Calculated properties

Within DFT-r2SCAN, a neutral N vacancy in Be4AlC2N in P3m1 (N-rich) is found to have a formation energy of 4.89 eV.
Within the study of a defect in HSE06 (on r2SCAN+rVV10's structures), interstitial H in CaYGaGeO6 in Pc is found to have an interstitial hydrogen's donor level below the conduction-band bottom, by HSE06 of 0.34 eV, a defect's acceptor level by HSE06, above the valence-band top of 4.86 eV and a defect's deepest level by HSE06, from the nearer band edge of 0.34 eV.
A neutral Se vacancy defect in orthorhombic NaSr$_4$SnSe$_2$S$_2$ in Pmmn was studied in DFT-r2SCAN, where its change of the net moment by a vacancy equals 0.02 μB.
Within DFT-r2SCAN, a (0001)-oriented surface of rhombohedral KGd$_2$H$_2$S$_2$ in R$\bar{3}$m is found to have a surface energy of 0.60 J/m².